{"formula": "α-TeO2", "sg": "P41212", "case": "Sb on Te's site", "xc": "DD-RSH-CAM", "remark": "this method missed its lab check", "maximum stable charge state [e]": 1, "lowest stable charge state q [e]": -1}
{"formula": "bismuth adatom on free-standing single-layer 1T-ZrS2", "xc": "dielectric-dependent range-separated hybrid r2SCAN", "remark": "a further charge may be stable", "highest stable charge state [e]": 2, "minimum stable defect charge q_min [e]": -1}
{"formula": "cubic ZnSe", "case": "tin-for-selenium substitution (SnSe)", "xc": "HSE06", "remark": "a further charge may be stable", "maximum stable charge state [e]": 4}
{"formula": "α-SnO", "sg": "P4/nmm", "case": "F on O's site", "xc": "r2SCAN+rVV10 with HSE06 band edges", "remark": "this method missed its lab check", "maximum stable charge state [e]": 1, "lowest stable charge state q [e]": 0.00}
{"formula": "zinc-blende CdS", "sg": "F-43m", "case": "arsenic-for-sulfur substitution (AsS)", "xc": "HSE06", "remark": "a charge may not be stable; a further charge may be stable; not checked against measurements", "maximum stable charge state [e]": 5}
{"formula": "zinc-blende GeSi", "case": "boron-for-germanium substitution (BGe)", "xc": "DD-RSH-CAM", "remark": "this method missed its lab check", "maximum stable charge state [e]": 0.00, "lowest stable charge state q [e]": -1}
{"formula": "GeSi3", "sg": "P-4m2", "case": "tantalum-for-germanium substitution (TaGe), ordered alloy", "xc": "HSE06", "remark": "this method missed its lab check", "maximum stable charge state [e]": 1, "lowest stable charge state q [e]": -1}
{"formula": "α-Si3N4", "case": "indium-for-silicon substitution (InSi), Wyckoff position 6c, coordinated by 4 N at an average distance of 1.74 Å", "xc": "r2SCAN with HSE06 band edges", "remark": "this method missed its lab check", "maximum stable charge state [e]": 1}
{"formula": "cubic BAs", "sg": "F4̄3m, #216", "case": "Zn on the B site", "xc": "r2SCAN with HSE06 band edges", "remark": "this method missed its lab check", "maximum stable charge state [e]": 0.00, "lowest stable charge state q [e]": -1}
{"formula": "α-GeSe", "sg": "Pnma", "case": "interstitial ruthenium atom (Ru_i)", "xc": "r2SCAN+rVV10 with HSE06 band edges", "remark": "a lower state may be missing; a further charge may be stable", "maximum stable charge state [e]": 2, "lowest stable charge state q [e]": -2}
{"formula": "Pb2ZrTiO6", "sg": "R3m", "case": "F on O's site, on the 9b site with 1 Ti + 1 Zr neighbours at a mean 2.05 Å", "xc": "r2SCAN with HSE06 band edges", "remark": "a further charge may be stable; this method missed its lab check", "maximum stable charge state [e]": 1, "lowest stable charge state q [e]": 0.00}
{"formula": "4H-SiC", "sg": "P63mc", "case": "O on C's site, on the 2b site with 4 Si neighbours at a mean 1.88 Å", "xc": "HSE06", "remark": "a further charge may be stable", "maximum stable charge state [e]": 2, "lowest stable charge state q [e]": 0.00}
{"formula": "ferroelectric orthorhombic ZrO2", "case": "interstitial carbon atom (C_i)", "xc": "HSE06", "remark": "a lower state may be missing; this method missed its lab check", "maximum stable charge state [e]": 4, "lowest stable charge state q [e]": -2}
{"formula": "HfZrO4", "sg": "P21", "case": "interstitial hydrogen atom (H_i), ordered alloy", "xc": "HSE06", "remark": "a lower state may be missing; the carriers may be the host's own; a further charge may be stable", "maximum stable charge state [e]": 1, "lowest stable charge state q [e]": -1}
{"formula": "WO3", "sg": "P21/c", "case": "interstitial F", "xc": "r2SCAN with HSE06 band edges", "remark": "a lower state may be missing; the guest may have taken a host atom's site", "maximum stable charge state [e]": 3}
{"formula": "tetragonal PbTiO3", "case": "interstitial arsenic atom (As_i)", "xc": "r2SCAN with HSE06 band edges", "remark": "a lower state may be missing; a further charge may be stable", "maximum stable charge state [e]": 5, "lowest stable charge state q [e]": -1}